Simulation summary

HSE06 + spin-orbit coupling gives BiRuSe (space group P21/c) a Seebeck coefficient S (undoped, DOS scattering, 600 K) of -43 μV K⁻¹ and a Seebeck coefficient S (undoped, DOS scattering, 900 K) of -134 μV K⁻¹.